Computed values

| Formula | Space group | System | Functional | Result |
|---|---|---|---|---|
| Fe5Co6Ge | Immm | - | r2SCAN meta-GGA | electronic density of states near the Fermi level (within about 0.4 eV) 0.371 states/eV per atom; spin polarisation of the electronic states near the Fermi level -24.14 %; max. atomic spin moment ms 3.150 μB |
| LaFeAl11 | P-1, #2 | neutral La-on-Al antisite defect (La_{Al}) (next to 8 Al and 1 Fe), 26-atom cell | WC | electronic density of states near the Fermi level (within about 0.4 eV) 0.497 states/eV per atom |
| HfPt9Zn2 | P4/mmm, #123 | neutral Hf-on-Zn antisite defect (Hf_{Zn}), 24-atom cell | DFT (PBEsol) | electronic density of states near the Fermi level (within about 0.4 eV) 0.582 states/eV per atom |
| Sr5Pd2Sn | Fmmm, #69 | - | SG4 | electronic density of states near the Fermi level (within about 0.4 eV) 0.565 states/eV per atom |
| W2TiMoS8 | P3m1, #156 | neutral S vacancy (V_{S}) (site 6 of 8), 48-atom cell | rVV10 | electronic density of states near the Fermi level (within about 0.4 eV) 0.186 states/eV per atom |
| Rh2Al5 | P63/mmc, #194 | substitutional Cd on the Al site (Cd_{Al}) (next to 6 Al and 6 Rh), 1 in 20 | HSE06 hybrid DFT | electronic density of states near the Fermi level (within about 0.4 eV) 0.193 states/eV per atom |
| SrLaAg2Ge2 | P-3m1, #164 | neutral Ag vacancy (V_{Ag}), 24-atom cell | BEEF-vdW | electronic density of states near the Fermi level (within about 0.4 eV) 0.664 states/eV per atom |
| L12 TaCo3 | Pm-3m, #221 | substitutional Ag on the Co site (Ag_{Co}), 1 in 24 | BEEF-vdW | electronic density of states near the Fermi level (within about 0.4 eV) 1.083 states/eV per atom |